{"compound": "O2 on the hydroxylated (001) facet of monoclinic-phase HfO2 bearing 7.6 bridging OH nm⁻²", "system": "coverage 0.95 per nm², intact", "method": "r2SCAN+rVV10", "net charge of the adsorbed species by Bader partitioning [e]": -0.02, "shift in the local vacuum level above the surface upon adsorption [eV]": -0.10, "adsorbate magnetic moment, Hirshfeld spin analysis, magnitude [μB]": 1.95}
{"compound": "1,2,4-triazole adsorbed on Si(100)-(2×1), with one Cl on each dimer atom", "system": "coverage 0.85 per nm², intact", "method": "r2SCAN+rVV10", "net charge of the adsorbed species by Bader partitioning [e]": 0.01, "shift in the local vacuum level above the surface upon adsorption [eV]": 0.28}
{"compound": "SiMeCl3 adsorbed on bare Ru(0001)", "system": "coverage 0.99 per nm², intact", "method": "r2SCAN+rVV10", "remark": "at best metastable, as a reacted form is lower in r2SCAN+rVV10", "net charge of the adsorbed species by Bader partitioning [e]": -0.01, "work function change upon adsorption [eV]": -0.99}
{"compound": "MoCp(CO) adsorbed on Mo(110)", "method": "rev-vdW-DF2", "remark": "close to its periodic image, so may depend on the cell's size", "net charge of the adsorbed species by Bader analysis [e]": -2.00, "work function change upon adsorption at one adsorbate per 1.12 nm² [eV]": -0.71, "highest harmonic vibrational frequency of the adsorbate [cm⁻¹]": 3095}
{"compound": "surface species SiI2N(C(CH3)(NCH3))(CH3) on Si-terminated NiSi2(111)", "method": "rev-vdW-DF2", "net charge of the adsorbed species by Bader analysis [e]": -0.41, "work function change upon adsorption at one adsorbate per 1.15 nm² [eV]": -0.67, "highest harmonic vibrational frequency of the adsorbate [cm⁻¹]": 3066}
{"compound": "Mo(CH3NCH2)(N(CH3)2)3 adsorbed on Si-terminated hexagonal MoSi2(10-11)", "method": "rev-vdW-DF2", "remark": "some starts fell apart, so it may be short-lived", "net charge of the adsorbed species by Bader analysis [e]": -1.36, "work function change upon adsorption at one adsorbate per 1.78 nm² [eV]": -1.43, "highest harmonic vibrational frequency of the adsorbate [cm⁻¹]": 3057}
{"compound": "CH3CH2CHC on the silicon-terminated (021) surface of C49-phase TiSi2 (lattice parameters a < c < b)", "method": "rev-vdW-DF2", "net charge of the adsorbed species by Bader analysis [e]": -2.09, "work function change upon adsorption at one adsorbate per 1.36 nm² [eV]": -0.29, "highest harmonic vibrational frequency of the adsorbate [cm⁻¹]": 3013}
{"compound": "CF4 on O-precovered Ir(111) (quarter monolayer, fcc hollows, 2×2 periodicity)", "system": "coverage 0.98 per nm², intact", "method": "r2SCAN+rVV10", "net charge of the adsorbed species by Bader partitioning [e]": -0.02, "work function change upon adsorption [eV]": -0.14}